Cs2IrOCl5 (Cmcm, orthorhombic), N incorporated on the O sublattice (N_{O}), 1 out of 4 / GW (G0W0 from r2SCAN) / calculated energy of the lowest unoccupied state relative to the highest occupied state: 2.678 eV
ordered BaSe0.5Te0.5 (P4/mmm, tetragonal), (110) surface, 6.8 Å thick film / hybrid DFT (HSE06) / EA: 2.1 eV
TiNb3Ni4 (I4mm, tetragonal) / DFT (r2SCAN) / formation energy per atom: -0.2 eV atom⁻¹
LaPt2ZnSi (P4/nmm, tetragonal), (100) surface, 8.4 Å thick film / r2SCAN+SOC / E_vac − E_F: 3.7 eV
Mg3Y2Au4 (P-3m1, trigonal), (11-20) surface, 9.5 Å thick film / hybrid DFT (HSE06) (remark: doubtful) / density of electronic states g(E) within roughly 0.2 eV on either side of the Fermi level: 0.466 states/eV per atom
SrHF (P4/nmm) / hybrid DFT (HSE06) / calculated widest gap in the density of states around E_F: 4.000 eV / calculated energy of the lowest unoccupied state relative to the highest occupied state: 4.000 eV
ordered Ga0.5In0.5As (Pmc21, orthorhombic), (110) surface, 3.6 Å thick film / sX-LDA / calculated bandgap energy: 2.0 eV [experiment: Ga0.5In0.5As (alloy, F-43m): band gap 0.72 eV (polycrystal, 300 K, direct, n = 5e16 to 2.5e18 cm-3, photoconductivity)]
ordered Cd0.4Zn0.6Se (I-4m2, tetragonal), (100) surface, 6.1 Å thick film / hybrid DFT (HSE06) / EA: 3.7 eV
GaAl3N2P2 (P3m1), B substituting for Ga, 1 in 4 / r2SCAN+D3(BJ) (remark: doubtful: the cell isn't fully relaxed) / ΔE_sub: -0.3 eV
Na2Li2IrO4 (C2/m) / mTASK / total magnetic moment per atom: 0.1 μB/atom
Ag2Rh2Pt5 (Imm2, orthorhombic) / PET-OMAD-S (machine-learned potential) / bulk elastic modulus: 229 GPa
CaCu2Al2 (P4/nmm, tetragonal), neutral N interstitial (N_{i}), 30 atoms per supercell / DFT (r2SCAN) / maximum host-atom displacement: 0.492 Å
HfS3 (P21/m, monoclinic), Ru incorporated on the S sublattice (Ru_{S}) (site 2 of 3), 4.17% Ru substitution / rVV10 / net spin magnetic moment per cell: 2 μ_B / maximum spin magnetic moment on a single atom: 1.142 μ_B
Pd3Au3Ag (P63/m, hexagonal) / EAM (force field) / isotropic shear modulus μ (Hill approximation): 37.33 GPa / Young's modulus (Voigt–Reuss–Hill average): 104.3 GPa / C11: 227.5 GPa / C12: 152.6 GPa / C13: 125.7 GPa / C33: 249.7 GPa
YSeF (P-6m2, hexagonal), Zr incorporated on the Y sublattice (Zr_{Y}), 1 out of 8 / DFT (r2SCAN) / maximum spin magnetic moment on a single atom: 0.392 μ_B
Sr2MgPt2Sn3 (Cm, monoclinic), Bi incorporated on the Sn sublattice (Bi_{Sn}) (site 3 of 3), 1 out of 12 / DFT (r2SCAN) / length of lattice vector a: 11.61 Å / cell parameter along the b axis: 4.441 Å / unit-cell edge length c: 7.686 Å / mean distance between the dopant and its 3 nearest neighbours: 2.902 Å / relative change in mean atomic volume: 0.692 %
BaPbHf2O6 (Pmm2, orthorhombic) / LAK / calculated widest gap in the density of states around E_F: 4.122 eV / calculated energy of the lowest unoccupied state relative to the highest occupied state: 4.122 eV
LaInO (P4/nmm, tetragonal), (100) surface, 8.1 Å thick film / GAM / E_vac − E_F: 2.9 eV
CaCuSb (P63/mmc), (11-20) surface, 6.6 Å film / DFT-PBEsol / EA: 3.8 eV
Ta2Co3Sn (P63/mmc, hexagonal), (10-10) surface, 8.6 Å thick film / DFT-PBEsol / density of electronic states g(E) within roughly 0.2 eV on either side of the Fermi level: 1.357 states/eV per atom
WRh5 (Amm2), (010) surface, 8.2 Å film / r2SCAN+SOC / density of electronic states g(E) within roughly 0.2 eV on either side of the Fermi level: 1.225 states/eV per atom
RuCuZn2 (Fm-3m, cubic), (110) surface, 8.3 Å thick film / DFT (r2SCAN) (remark: doubtful: the average over energy may be far from the value at the Fermi level itself, and can even change the other way) / density of electronic states g(E) within roughly 0.2 eV on either side of the Fermi level: 0.474 states/eV per atom
HfZrAsP (R3m, rhombohedral), neutral Zr-site vacancy (V_{Zr}), 28 atoms per supercell / DFT (r2SCAN) / average displacement of first-nearest-neighbor atoms away from the defect site: -0.004 Å / maximum host-atom displacement: 0.101 Å
HfTaS2Se2 (P3m1, trigonal), neutral Se-site vacancy (V_{Se}) (next to 3 Hf), 24-atom supercell, elemental reference states / PET-OMat-S (machine-learned potential) (remark: doubtful: it includes the strain energy of another functional's geometry) / energy of formation: 2.9 eV
ScMn2C2 (Fddd, orthorhombic) / DFT (r2SCAN) / cell volume per atom: 11 Å3/atom
Ba3RuN3 (P63/m, hexagonal), (0001) surface, 8.2 Å thick film / DFT (LDA) (remark: doubtful: it includes the strain energy of another functional's geometry) / specific surface energy: 0.8 J/m2
Pd5Ni2 (I4/mmm, tetragonal), (100) surface, 5.4 Å thick film / DFT (LDA) / density of electronic states g(E) within roughly 0.2 eV on either side of the Fermi level: 1.987 states/eV per atom / spin polarisation in the vicinity of the Fermi level: -39.54 % / maximum spin magnetic moment on a single atom: 0.868 μ_B
Mg5Cu (P-62m, hexagonal), (10-10) surface, 18.4 Å thick film / EAM (force field) / specific surface energy: 0.5 J/m2
InAl4PAs4 (Cm), Se substituting for P, 1 in 5 / TM (remark: doubtful: it includes the strain energy of another functional's geometry) / ΔE_sub: 0.5 eV
Mo2SiGe3 (Cm), (010) surface, 4.9 Å film / DFT-PBEsol / density of electronic states g(E) within roughly 0.2 eV on either side of the Fermi level: 0.544 states/eV per atom
Ti8Si (I4/mmm, tetragonal) / N12 (remark: doubtful: it includes the strain energy of another functional's geometry) / formation energy per atom: -0.3 eV atom⁻¹
1T-PtSe2 (P-3m1, trigonal), neutral N interstitial (N_{i}), Se-rich limit, 27-atom supercell / OFR2 (remark: doubtful: it includes the strain energy of another functional's geometry) / energy of formation: 2.8 eV